Task: estimate the DD-PBE0 on HSE06 geometries result for the vacancy-indium pair (V_Ga–In_Ga) in wurtzite GaN (No. 186) (charge -2, spin 1/2, about Cs symmetry, nucleus: Ga with 4 N at 1.90 to 1.97 Å, 1.9 Å from the atom with the most spin, mean of 2 alike).
Answer: ⁶⁹Ga quadrupole coupling constant 16.6 MHz and net unpaired spin inside the atomic Voronoi polyhedron -0.004 electrons